Calculated properties

Compound & Space group & System & Theory & Remark & Result & experiment \\
\hline
Sc4ZrTiO2 & P-3m1 & 2 + 2 superlattice & DFT (r2SCAN) & - & density 4.346 g/cm³; mean distance to the nearest neighbour 2.464 Å; lattice constant a 3.162 Å; lattice constant c 30.97 Å; mean distance from Zr to its 12 nearest neighbours 3.198 Å; mean distance from Ti to its 12 nearest neighbours 3.098 Å & - \\
tetragonal PtSiGe & P4/nmm, tetragonal & 1/1 superlattice & DFT (r2SCAN) & - & density of states within about 0.4 eV of the Fermi level 0.321 states/eV per atom & - \\
MgCu2-type Al$_{2}$Gd & - & - & DFT (r2SCAN) & - & net moment 2.53 μB per atom & saturation moment per atom = 2.33 μB (C15) \\
rhombohedral Ru$_{3}$Ti$_{2}$Sb$_{2}$ & R3m, rhombohedral & - & MACE-MPA-0 (machine-learned potential) & - & bulk modulus 217 GPa & - \\
NaSmTe2 & R-3m & - & DFT (PBEsol) & - & volume 32.0 Å³ per atom & - \\
HfTiS4 & P-3m1 & 2 + 2 superlattice & r2SCAN+rVV10 & doubtful: it includes the strain energy of another functional's geometry & energy of formation -1.50 eV per atom & - \\
SrCaRh2O2 & Pmmm & 2 + 2 superlattice & TM & doubtful: it includes the strain energy of another functional's geometry & energy of formation -1.23 eV per atom & - \\
cubic AlV$_{4}$W & F-43m, cubic & - & HISS+SOC & - & computed band gap 0.00 eV & - \\
InSnCu2 & P-6m2 & 3 + 3 superlattice & DFT-LDA & - & density of states within about 0.4 eV of the Fermi level 0.369 states/eV per atom & - \\
tetragonal AlGa$_{3}$Sr & I4mm, tetragonal & - & DFT (r2SCAN) & - & density 5.051 g/cm³; mean distance to the nearest neighbour 2.743 Å; lattice constant a 4.446 Å; lattice constant c 10.77 Å; mean distance from Sr to its 16 nearest neighbours 3.442 Å & - \\
Hf2NiCu3Al2 & P3m1 & - & DFT (PBEsol) & - & density of states within about 0.4 eV of the Fermi level 0.433 states/eV per atom & - \\
CrAs2 & P63/mmc & - & MACE-MPA-0 (machine-learned potential) & doubtful: it relaxed to a cell whose proportions differ from the given one's by over 8% & volume 16.5 Å³ per atom & - \\